Computed values

1. the reaction CH3NH* → CH3* + NH* on Ru(0001): harmonic transition-state theory on r2SCAN+rVV10//rev-vdW-DF2 (remark: the same calculation in rev-vdW-DF2 missed its lab check on barriers) log10 k<sub>fwd</sub> (s⁻¹) at 200 °C -0.1, log10 k<sub>fwd</sub> (s⁻¹) at 300 °C 2.2, log10 k<sub>fwd</sub> (s⁻¹) at 400 °C 3.9, log10 of the reverse reaction rate per site in s⁻¹ at unit coverages and 300 °C -8.2
2. elementary step PFO* + * → PF* + O* on Mo(110): harmonic transition-state theory on rev-vdW-DF2 (remark: this method missed its lab check on barriers) log10 k<sub>fwd</sub> (s⁻¹) at 200 °C 8.8, log10 k<sub>fwd</sub> (s⁻¹) at 300 °C 9.6, log10 k<sub>fwd</sub> (s⁻¹) at 400 °C 10.1, log10 of the reverse reaction rate per site in s⁻¹ at unit coverages and 300 °C -3.5
3. dissociation of CH<sub>3</sub>CH<sub>2</sub>CH<sub>2</sub>* into CH<sub>3</sub>CH<sub>2</sub>CH* and H* on Si-terminated hexagonal MoSi<sub>2</sub>(10-11): harmonic transition-state theory on RPBE//rev-vdW-DF2 log10 k<sub>fwd</sub> (s⁻¹) at 200 °C 3.2, log10 k<sub>fwd</sub> (s⁻¹) at 300 °C 4.8, log10 k<sub>fwd</sub> (s⁻¹) at 400 °C 6.0, log10 of the reverse reaction rate per site in s⁻¹ at unit coverages and 300 °C 3.8
4. elementary step CH<sub>2</sub>CHC(O)CHCHCHCH* + * → CH<sub>2</sub>CHC(O)CHCHCHC* + H* on Ni(111): harmonic transition-state theory on r2SCAN+rVV10//rev-vdW-DF2 (remark: the same calculation in rev-vdW-DF2 missed its lab check on barriers; close to its periodic image, so may depend on the cell's size) log10 k<sub>fwd</sub> (s⁻¹) at 200 °C 8.6, log10 k<sub>fwd</sub> (s⁻¹) at 300 °C 9.4, log10 k<sub>fwd</sub> (s⁻¹) at 400 °C 10.0, log10 of the reverse reaction rate per site in s⁻¹ at unit coverages and 300 °C 8.5
5. reaction RhCp(CO)2* → Rh(cyclo[CCHCHCHCH])(CO)2* + H* on Rh(111) precovered with 5.1 O per nm², 1.57 nm² cell: harmonic transition-state theory on r2SCAN+rVV10//rev-vdW-DF2 (remark: the same calculation in rev-vdW-DF2 missed its lab check on clean surfaces' barriers; the slab's lower magnetic state isn't used; may be too fast, as any rise to the separated fragments isn't counted) log10 k<sub>fwd</sub> (s⁻¹) at 200 °C 1.6, log10 k<sub>fwd</sub> (s⁻¹) at 300 °C 3.5, log10 k<sub>fwd</sub> (s⁻¹) at 400 °C 4.9, log10(s<sub>r</sub>) at 300 °C, with s<sub>r</sub> the reactive sticking coefficient without blocking by the layer 0.0
6. dissociation of adsorbed CN into C and N adatoms on the Si-terminated TaSi<sub>2</sub>(10-12) surface: harmonic transition-state theory on rev-vdW-DF2 (remark: this method missed its lab check on barriers; the surface itself rearranges) log10 k<sub>fwd</sub> (s⁻¹) at 200 °C 3.9, log10 k<sub>fwd</sub> (s⁻¹) at 300 °C 5.4, log10 k<sub>fwd</sub> (s⁻¹) at 400 °C 6.5, log10 of the reverse reaction rate per site in s⁻¹ at unit coverages and 300 °C 0.6
7. cyclo[CH(SiI<sub>2</sub>)CHCHCHCH]* → Cp(ads) + SiI<sub>2</sub>* on the Si-terminated (111) surface of CoSi<sub>2</sub>: harmonic transition-state theory on optB88-vdW//rev-vdW-DF2 (remark: the same calculation in rev-vdW-DF2 missed its lab check on barriers) log10 k<sub>fwd</sub> (s⁻¹) at 200 °C 8.6, log10 k<sub>fwd</sub> (s⁻¹) at 300 °C 9.5, log10 k<sub>fwd</sub> (s⁻¹) at 400 °C 10.2, log10 of the reverse reaction rate per site in s⁻¹ at unit coverages and 300 °C 8.7
8. cyclo[C(CHCH<sub>3</sub>)CCHCHCH]* -> cyclo[C(CHCH<sub>3</sub>)CCCHCH]* + H* on Si-terminated NiSi<sub>2</sub>(111): harmonic transition-state theory on optB88-vdW//rev-vdW-DF2 (remark: the same calculation in rev-vdW-DF2 missed its lab check on barriers) log10 k<sub>fwd</sub> (s⁻¹) at 200 °C -0.3, log10 k<sub>fwd</sub> (s⁻¹) at 300 °C 2.1, log10 k<sub>fwd</sub> (s⁻¹) at 400 °C 3.8, log10 of the reverse reaction rate per site in s⁻¹ at unit coverages and 300 °C 4.7
9. SiBr<sub>2</sub>I<sub>2</sub>_ads → SiBrI<sub>2</sub>_ads + Br_ads on silicon-terminated Mo<sub>3</sub>Si(110): harmonic transition-state theory on r2SCAN+rVV10//rev-vdW-DF2 (remark: the same calculation in rev-vdW-DF2 missed its lab check on barriers; no saddle, and the path may rise further) log10 k<sub>fwd</sub> (s⁻¹) at 200 °C 10.0, log10 k<sub>fwd</sub> (s⁻¹) at 300 °C 10.5, log10 k<sub>fwd</sub> (s⁻¹) at 400 °C 10.8, log10 of the reverse reaction rate per site in s⁻¹ at unit coverages and 300 °C 6.2, common logarithm of the reaction probability per molecule striking the surface from the gas at 300 °C 0.0
10. reaction SiOC(CH3)(CHC(CH3)(O))* → acac* + Si* on Ni/Si-terminated NiSi(010) (axes b < a < c), acac: acetylacetonate: harmonic transition-state theory on RPBE//rev-vdW-DF2 log10 k<sub>fwd</sub> (s⁻¹) at 200 °C 1.8, log10 k<sub>fwd</sub> (s⁻¹) at 300 °C 3.8, log10 k<sub>fwd</sub> (s⁻¹) at 400 °C 5.1, log10 of the reverse reaction rate per site in s⁻¹ at unit coverages and 300 °C 1.6
11. loss of one H atom from adsorbed C<sub>2</sub>H<sub>5</sub> to the Al/Rh-terminated RhAl(110) surface, leaving C<sub>2</sub>H<sub>4</sub>* and H*: harmonic transition-state theory on rev-vdW-DF2 (remark: this method missed its lab check on barriers) log10 k<sub>fwd</sub> (s⁻¹) at 200 °C 8.2, log10 k<sub>fwd</sub> (s⁻¹) at 300 °C 8.8, log10 k<sub>fwd</sub> (s⁻¹) at 400 °C 9.3, log10 of the reverse reaction rate per site in s⁻¹ at unit coverages and 300 °C 3.8
12. the reaction SiFCH3* → CH3* + SiF* on Co/Si-terminated CoSi(100): harmonic transition-state theory on RPBE//rev-vdW-DF2 log10 k<sub>fwd</sub> (s⁻¹) at 200 °C 0.1, log10 k<sub>fwd</sub> (s⁻¹) at 300 °C 2.1, log10 k<sub>fwd</sub> (s⁻¹) at 400 °C 3.5, log10 of the reverse reaction rate per site in s⁻¹ at unit coverages and 300 °C 8.3
13. elementary step CCO* + * → C2* + O* on Cu(111): harmonic transition-state theory on r2SCAN+rVV10//rev-vdW-DF2 (remark: the same calculation in rev-vdW-DF2 missed its lab check on barriers) log10 k<sub>fwd</sub> (s⁻¹) at 200 °C -19.2, log10 k<sub>fwd</sub> (s⁻¹) at 300 °C -13.7, log10 k<sub>fwd</sub> (s⁻¹) at 400 °C -9.9, log10 of the reverse reaction rate per site in s⁻¹ at unit coverages and 300 °C -2.8
14. the reaction CCF2* → CCF* + F* on Ir(111): harmonic transition-state theory on optB88-vdW//rev-vdW-DF2 (remark: the same calculation in rev-vdW-DF2 missed its lab check on barriers) log10 k<sub>fwd</sub> (s⁻¹) at 200 °C 4.1, log10 k<sub>fwd</sub> (s⁻¹) at 300 °C 5.6, log10 k<sub>fwd</sub> (s⁻¹) at 400 °C 6.7, log10 of the reverse reaction rate per site in s⁻¹ at unit coverages and 300 °C 10.5
15. fragmentation of adsorbed SiICH<sub>3</sub> into CH<sub>3</sub> and SiI adspecies on Si-terminated t-WSi<sub>2</sub>(112): harmonic transition-state theory on r2SCAN+rVV10//rev-vdW-DF2 (remark: the same calculation in rev-vdW-DF2 missed its lab check on barriers; the surface itself rearranges; a much lower path may exist) log10 k<sub>fwd</sub> (s⁻¹) at 200 °C -0.7, log10 k<sub>fwd</sub> (s⁻¹) at 300 °C 1.7, log10 k<sub>fwd</sub> (s⁻¹) at 400 °C 3.3, log10 of the reverse reaction rate per site in s⁻¹ at unit coverages and 300 °C -0.4
16. SiClI_ads → SiI_ads + Cl_ads on silicon-terminated NbSi<sub>2</sub>(10-12): harmonic transition-state theory on r2SCAN+rVV10//rev-vdW-DF2 (remark: the same calculation in rev-vdW-DF2 missed its lab check on barriers) log10 k<sub>fwd</sub> (s⁻¹) at 200 °C 8.3, log10 k<sub>fwd</sub> (s⁻¹) at 300 °C 9.0, log10 k<sub>fwd</sub> (s⁻¹) at 400 °C 9.5